Calculated properties

a free-standing (11-20) film of 6 cation layers cut from α (corundum, R-3c) Al2O3 (indexed on a 4.8 × 4.8 × 13.0 Å cell, with 2 × (O replaced by NH) on each face per 36 Å² cell) was studied in LDA on r2SCAN+rVV10 geometries (remark: not checked against measurements; sensitive to the arrangement of H), where its absolute value of the vacuum-level discontinuity across the film equals 0.00 eV.
The reaction O-H* + SiH(NMe2)3 → O-Si(NMe2)3* + H2 (first ligand exchange) on amorphous SiO2 with 4.1 OH per nm² (1.45 nm² cell) was studied in HSE06-D3(BJ)//r2SCAN+rVV10 (remark: r2SCAN+rVV10 missed its lab check on barriers; includes a rearrangement after desorption; one patch of a glass that a learned potential made), where its largest energy rise from any state to any later state along the reaction coordinate, including product desorption equals 1.87 eV.
Within ωB97M-V//ωB97X-D3(BJ), e + SbO2Br → Br + SbO2+ + 2e (dissociative ionization, gas phase) (remark: not checked against measurements; unsure, as CCSD(T) disagrees; a ground state's spin is unsure) is found to have a thermodynamic threshold (T = 0 K) of 11.87 eV.
the reaction Co(iPr-amd)2* → Co(iPr-amd)* + iPr-amd* on Co(0001) (iPr-amd: N,N'-diisopropylacetamidinate) was studied in harmonic transition-state theory on optB88-vdW//rev-vdW-DF2 (remark: the same calculation in rev-vdW-DF2 missed its lab check on barriers; DFT didn't follow the whole path), where its base-10 logarithm of the forward reaction rate constant in s⁻¹ at 200 °C equals 4.3, its base-10 logarithm of the forward reaction rate constant in s⁻¹ at 300 °C equals 5.7, its base-10 logarithm of the forward reaction rate constant in s⁻¹ at 400 °C equals 6.7, its log₁₀(k_−1/s⁻¹), reverse step, per site with θ = 1 for each reacting adsorbate, T = 300 °C equals 1.8 and its log10 of the reactive sticking coefficient at 300 °C equals 0.0.
the reaction EtCpH* → (EtCp)* + H* on Si-terminated IrSi(011) (axes b < a < c) (EtCpH: 1-ethylcyclopentadiene) was studied in harmonic transition-state theory on r2SCAN+rVV10//rev-vdW-DF2 (remark: the same calculation in rev-vdW-DF2 missed its lab check on barriers), where its base-10 logarithm of the forward reaction rate constant in s⁻¹ at 200 °C equals 7.0, its base-10 logarithm of the forward reaction rate constant in s⁻¹ at 300 °C equals 8.1, its base-10 logarithm of the forward reaction rate constant in s⁻¹ at 400 °C equals 8.9, its log₁₀(k_−1/s⁻¹), reverse step, per site with θ = 1 for each reacting adsorbate, T = 300 °C equals 8.5 and its log10 of the reactive sticking coefficient at 300 °C equals 0.0.
wurtzite GaN with Fe on 8.33% of the cation sites (stress-free, one quasi-random Ga44Fe4N48 cell) was studied in LDA (remark: not checked against measurements), where its unit-cell parameter a equals 3.155 Å and its c lattice parameter equals 5.142 Å.
Within HSE06, Cl on C's site next to a vacancy of Si in 4H-SiC (P63mc) (4H polytype, charge +2, spin 3/2, on the hexagonal site of Si and the quasi-cubic site of C, about Cs symmetry, nucleus: Si with 4 C at 1.85 to 1.89 Å, 1.85 Å from the atom with the most spin, mean of 2 alike) (remark: a state with opposed spins is lower; the ground state is unsure) is found to have a Voronoi spin population of the atom of 0.010 electrons, a local s-channel spin population (PAW-sphere projection) of -0.004 electrons, an integrated p spin density inside the atomic PAW sphere of -0.009 electrons and a d-orbital spin population in the atom's PAW sphere of 0.012 electrons.
Within r2SCAN+rVV10, wurtzite AlN with Er on 41.7% of the cation sites (stress-free, one quasi-random Al28Er20N48 cell) (remark: this method missed its lab check) is found to have a thickness-mode electromechanical coupling coefficient kt² of 17.5 %.
Within ωB97M-V with measured sublimation enthalpies, the reaction Ir(CH2CHCH2)3(g) + 21 N2O(g) → Ir(s) + 9 CO2(g) + 9/2 H2(g) + 21 N2(g) + 3 H2O(g) (remark: this method missed its lab check) is found to have a change in enthalpy on reaction, ΔH, at 298 K of -65.19 eV.
Within rev-vdW-DF2, CH3CH(CH2)CH3-covered Al-terminated Al3Ta(110) (supercell area of 1.4 nm²) (remark: at best metastable in rev-vdW-DF2; may be far too high, as forms that rebuild the surface were set aside) is found to have a WF at 6.5 per nm² of 3.93 eV and a Bader net charge per adsorbed species (mean) at 6.5/nm² of -0.73 e.
B2 RhAl (Pm-3m) was studied in r2SCAN with spin–orbit coupling + Boltzmann transport (remark: the same calculation in r2SCAN missed its lab check), where its resistivity due to electron-phonon scattering at 295 K equals 4.19 μΩ-cm, its resistivity due to electron-phonon scattering at 373 K equals 5.52 μΩ-cm and its resistivity due to electron-phonon scattering at 673 K equals 10.4 μΩ-cm.
the gas-phase dissociative ionization e⁻ + InCl3(py) → InCl3 + pyridine⁺ + 2 e⁻ (py: pyridine) was studied in r2SCAN-D4//ωB97X-D3(BJ) (remark: not checked against measurements), where its thermodynamic threshold (T = 0 K) equals 10.24 eV.
A Ga atom (neighbours O at 1.85, 1.90, 1.99, 2.04 and 2.29 Å; H at 1.84 Å; nearest metal Ga at 2.77 Å; 1.84 Å from the defect) with the most spin in its sphere at an O vacancy holding two H (charge +1; as H2; the missing O was bonded to 3 Ga; nearest metals Ga at 2.2 Å, Ga at 2.2 Å, Ga at 2.5 Å, In at 3.5 Å and Ga at 3.7 Å) in a-InGaO (In:Ga = 1:5) was studied in HSE06 on r2SCAN geometries (remark: not checked against measurements; a learned potential made the glass; it may ionize in a larger cell; this method's Ga and In couplings were 30 to 70% too small in two measured radicals; the isotropic part lacks core polarization; this form is never the stable one in HSE06), where its a_iso for ⁶⁹Ga equals 1309 MHz, its principal ⁶⁹Ga hyperfine coupling constant of smallest magnitude equals 1263 MHz, its ⁶⁹Ga hyperfine tensor eigenvalue of second-largest magnitude equals 1269 MHz and its ⁶⁹Ga hyperfine tensor eigenvalue of greatest magnitude equals 1396 MHz.
Within scalar-relativistic r2SCAN, the Co–Te pair (neutral atoms, isolated) (lowest electronic state found, unrestricted calculation) is found to have a difference between the numbers of majority- and minority-spin electrons at 0.8 Å of 1, a difference between the numbers of majority- and minority-spin electrons at 0.9 Å of 1, a difference between the numbers of majority- and minority-spin electrons at 1 Å of 1, a difference between the numbers of majority- and minority-spin electrons at 1.1 Å of 1, a difference between the numbers of majority- and minority-spin electrons at 1.2 Å of 3 and a difference between the numbers of majority- and minority-spin electrons at 1.3 Å of 3.
Within scalar-relativistic r2SCAN, the Ne–As pair (neutral atoms, isolated) (head-on impact, CM-frame energies, lowest electronic state obtained) (remark: not checked against measurements) is found to have a minimum internuclear distance at a collision energy of 1000 eV of 0.435 Å and a minimum internuclear distance at a collision energy of 3000 eV of 0.2854 Å.
Within ωB97M-V//ωB97X-D3(BJ), the dissociation of SrH2 into SrH and H in the gas phase (remark: not checked against measurements) is found to have a D_0 of 2.52 eV.